Calculated properties

When La₂RuAgGa in P2₁/m is calculated with r2SCAN, the La 5d electron count per atom (filled states) is 2.1, the mean energy of the filled lanthanum 5d states measured from the Fermi level is -2.03 eV, the La 4f electron count per atom (filled states) is 0.2, the mean energy of the filled lanthanum 4f states measured from the Fermi level is -1.62 eV, the Ru 4d electron count per atom (filled states) is 7.4 and the mean energy of the filled ruthenium 4d states measured from the Fermi level is -2.08 eV.

We ran r2SCAN on Ca₂ScHfP₄ in P2/m and found that its Sc 3d electron count per atom (filled states) is 1.7, its Hf 5d electron count per atom (filled states) is 2.8, its P 3p electron count per atom (filled states) is 4.3 and its mean energy of the filled phosphorus 3p states measured from the Fermi level is -1.76 eV.

When La₃ScAl₈ in R3m is calculated with r2SCAN, the Al 3p electron count per atom (filled states) is 2.1 and the mean energy of the filled aluminum 3p states measured from the Fermi level is -2.95 eV.

When Lu₃RuO₇ in Amm2 is calculated with r2SCAN, the Lu 5d electron count per atom (filled states) is 1.2, the occupied Lu 5d band centre relative to the VBM is -3.03 eV, the Lu 4f electron count per atom (filled states) is 14, the occupied Lu 4f band centre relative to the VBM is -2.22 eV, the Ru 4d electron count per atom (filled states) is 5.5 and the occupied Ru 4d band centre relative to the VBM is -4.25 eV.

We ran r2SCAN+rVV10 on Ag₄SiTe₅ in I4 and found that its Ag 4d electron count per atom (filled states) is 9.8, its mean energy of the filled silver 4d states measured from the Fermi level is -4.51 eV, its Si 3p electron count per atom (filled states) is 2.5, its Te 5s electron count per atom (filled states) is 1.8, its mean energy of the filled tellurium 5s states measured from the Fermi level is -11.42 eV and its Te 5p electron count per atom (filled states) is 4.4.

We ran r2SCAN on CrMnIr₂ in P4/mmm and found that its Cr 3d electron count per atom (filled states) is 5.0, its mean energy of the filled chromium 3d states measured from the Fermi level is -2.13 eV, its Mn 3d electron count per atom (filled states) is 5.6, its mean energy of the filled manganese 3d states measured from the Fermi level is -2.81 eV, its Ir 5d electron count per atom (filled states) is 8.0 and its mean energy of the filled iridium 5d states measured from the Fermi level is -3.28 eV.

When K₃NiNp₂O₉ in P3m1 is calculated with r2SCAN+U, the Np 5f electron count per atom (filled states) is 3.5, the occupied Np 5f band centre relative to the VBM is -1.99 eV, the O 2p electron count per atom (filled states) is 4.7 and the occupied O 2p band centre relative to the VBM is -2.26 eV.

When Sc₂Ni₂Sn in Cmmm is calculated with r2SCAN, the Sn 5p electron count per atom (filled states) is 3.2 and the mean energy of the filled tin 5p states measured from the Fermi level is -2.92 eV.